First-principles data

r²SCAN on HSE06 geometries gives Zn$_{C}$ in diamond (carbon) (q = 0, S = 1, near-C2v point group) a total carbon spin population of 1.76 electrons and a total zinc spin population of 0.24 electrons.

DFT-HSE06 gives Mg on Si's site next to Mg on Si's site in 4H-SiC [P63mc] (4H polytype, charge 0, spin 2, on the hexagonal site of Si and the quasi-cubic site of Si, about C1 symmetry) (remark: a state with opposed spins is lower; the ground state is unsure) a total carbon spin population of 3.67 electrons, a total magnesium spin population of 0.21 electrons and a total silicon spin population of 0.11 electrons.

DD-PBE0 on HSE06 geometries predicts that C on O's site next to interstitial H in bixbyite In2O3 [Ia-3] (charge 0, spin 1/2, about C1 symmetry) (remark: this charge is never the stable one) has a total carbon spin population of 0.65 electrons, a total hydrogen spin population of 0.07 electrons, a total indium spin population of 0.06 electrons and a total oxygen spin population of 0.23 electrons.

DD-PBE0 on HSE06 geometries gives the (C$_{Si}$–Mg$_{Si}$) defect complex in beta-silicon nitride (q = -1, S = 1/2, approximately C1 symmetry) a total carbon spin population of 0.00 electrons, a total magnesium spin population of 0.00 electrons, a total nitrogen spin population of 0.98 electrons and a total silicon spin population of 0.02 electrons.